{"formula": "Sn at the (21-31) twin GB in Ru (hcp)", "case": "1.07 solutes per nm² of boundary", "xc": "DFT-PBEsol", "remark": "the same calculation in r2SCAN missed its lab check", "segregation energy from its most stable site in bulk Ru (negative if bound) (most stable site) [eV]": -1.24}